DFT results

amorphous Ti87Te13 oxide was studied in r2SCAN+rVV10 (remark: a learned potential made the glass), where its density equals 4.176 g/cc, its elastic modulus (E) equals 105 GPa, its mean cation coordination number equals 5.42, its average nearest-neighbor bond length equals 1.943 Å and its formation energy E_f equals -3.00 eV atom⁻¹.

amorphous Co₄₀Fe₃₅Nb₁₇B₈ alloy was studied in r²SCAN (remark: a learned potential made the glass), where its density equals 8.232 g/cc, its mean coordination equals 12.3, its average nearest-neighbor bond length equals 2.579 Å and its formation energy E_f equals 0.0642 eV atom⁻¹.

amorphous Fe72B28 was studied in r²SCAN (remark: a learned potential made the glass), where its density equals 7.183 g/cc, its mean coordination equals 12.0, its average nearest-neighbor bond length equals 2.421 Å and its formation energy E_f equals -0.0142 eV atom⁻¹.

a-Ga₁₁.₅As₂₄Sb₂₂S₄₂.₅ was studied in HSE (remark: a learned potential made the glass), where its calculated band gap excluding tail states equals 1.91 eV.

Within r2SCAN with HSE06's shift, amorphous boron silicon oxynitride (Si/(B+Si) = 0.5, N/(N+O) = 0.05) (remark: a learned potential made the glass) is found to have a calculated Tauc band gap of 6.75 eV and a n at 633 nm of 1.471.

amorphous Si48B27Mg25 oxide was studied in r²SCAN (remark: a learned potential made the glass), where its static dielectric constant equals 4.93.

amorphous Si20S80 was studied in HSE (remark: a learned potential made the glass), where its calculated band gap excluding tail states equals 3.61 eV.

Within r²SCAN, a-Ge₇Sb₃₉Te₅₄ (remark: a learned potential made the glass) is found to have a static dielectric constant of 34.3.

Within r2SCAN+rVV10, a-Si₀.₇₆B₀.₂₄O₀.₇₅₂N₀.₇₅₂ (remark: a learned potential made the glass) is found to have a density of 2.605 g/cc, an elastic modulus (E) of 148 GPa, a mean cation coordination number of 3.74, an average nearest-neighbor bond length of 1.641 Å and a formation energy E_f of -1.84 eV atom⁻¹.

a-Ge₃₀Te₃₆Se₃₄ was studied in r2SCAN+rVV10 (remark: a learned potential made the glass), where its density equals 4.840 g/cc, its elastic modulus (E) equals 18.7 GPa, its mean coordination equals 2.63, its average nearest-neighbor bond length equals 2.525 Å and its formation energy E_f equals -0.0652 eV atom⁻¹.

a-Ge₂₁Sb₃₉Te₄₀ was studied in r2SCAN+rVV10 (remark: a learned potential made the glass), where its density equals 5.790 g/cc, its elastic modulus (E) equals 26.8 GPa, its mean coordination equals 2.93, its average nearest-neighbor bond length equals 2.797 Å and its formation energy E_f equals 0.0706 eV atom⁻¹.

Within r²SCAN, amorphous Co₈₀P₁₄C₆ alloy (remark: a learned potential made the glass) is found to have a density of 8.138 g/cc, a mean coordination of 11.6, an average nearest-neighbor bond length of 2.454 Å and a formation energy E_f of 0.0301 eV atom⁻¹.

Within r2SCAN with HSE06's shift, amorphous 68.1ZnO·22WO₃·9.9Ga₂O₃ (remark: a learned potential made the glass) is found to have a n at 633 nm of 1.954.

amorphous 88.7Ta₂O₅·11.3PbO was studied in r2SCAN+rVV10 (remark: a learned potential made the glass), where its density equals 7.384 g/cc, its elastic modulus (E) equals 82.4 GPa, its mean cation coordination number equals 5.57, its average nearest-neighbor bond length equals 1.992 Å and its formation energy E_f equals -2.96 eV atom⁻¹.

amorphous 23.4Al₂O₃·22.6B₂O₃·36.5SiO₂·17.5ZrO₂ was studied in r2SCAN with HSE06's shift (remark: a learned potential made the glass), where its calculated Tauc band gap equals 6.01 eV and its n at 633 nm equals 1.593.

Within r2SCAN+rVV10, amorphous 69.3SiO₂·16.3Y₂O₃·14.4Al₂O₃ (remark: a learned potential made the glass) is found to have a density of 3.316 g/cc, an elastic modulus (E) of 88.9 GPa, a mean cation coordination number of 4.74, an average nearest-neighbor bond length of 1.903 Å and a formation energy E_f of -3.24 eV atom⁻¹.

amorphous 50ZnO·22GeO₂·17WO₃·11SiO₂ was studied in r2SCAN+rVV10 (remark: a learned potential made the glass), where its density equals 5.218 g/cc, its elastic modulus (E) equals 71.2 GPa, its mean cation coordination number equals 4.42, its average nearest-neighbor bond length equals 1.878 Å and its formation energy E_f equals -1.97 eV atom⁻¹.

Within r2SCAN+rVV10, a-Ge₄₇Sb₂₃Te₁₂S₁₈ (remark: a learned potential made the glass) is found to have a density of 5.093 g/cc, an elastic modulus (E) of 41.2 GPa, a mean coordination of 3.21, an average nearest-neighbor bond length of 2.575 Å and a formation energy E_f of 0.0306 eV atom⁻¹.

amorphous Zr65Al30Cu5 was studied in r²SCAN (remark: a learned potential made the glass), where its density equals 5.688 g/cc, its mean coordination equals 12.1, its average nearest-neighbor bond length equals 3.072 Å and its formation energy E_f equals -0.201 eV atom⁻¹.

Within r2SCAN+rVV10, a-Si₀.₆₅B₀.₃₅O₀.₅₆₂N₀.₈₄₂ (remark: a learned potential made the glass) is found to have a density of 2.559 g/cc, an elastic modulus (E) of 154 GPa, a mean cation coordination number of 3.61, an average nearest-neighbor bond length of 1.622 Å and a formation energy E_f of -1.65 eV atom⁻¹.

Within r2SCAN with HSE06's shift, amorphous 67.4SiO₂·23.9ZnO·8.7Al₂O₃ (remark: a learned potential made the glass) is found to have a calculated Tauc band gap of 4.89 eV and a n at 633 nm of 1.553.

Within r2SCAN with HSE06's shift, a-Hf₀.₇₈La₀.₁₂Lu₀.₁O₀.₇₅₆N₀.₇₅₆ (remark: a learned potential made the glass) is found to have a calculated Tauc band gap of 3.05 eV and a n at 633 nm of 2.470.

amorphous Zr₇₀Mo₁₅W₁₅ alloy was studied in r²SCAN (remark: a learned potential made the glass), where its density equals 8.369 g/cc, its mean coordination equals 12.5, its average nearest-neighbor bond length equals 3.115 Å and its formation energy E_f equals 0.162 eV atom⁻¹.

Within r2SCAN with HSE06's shift, amorphous Ti51Bi40Nb9 oxide (remark: a learned potential made the glass) is found to have a calculated Tauc band gap of 3.64 eV and a n at 633 nm of 2.439.